Calculated properties

When beta-silicon nitride(0001) surface (t_film = 5.8 Å) is calculated with DFT-LDA, the ionization potential (IP) is 6.41 eV.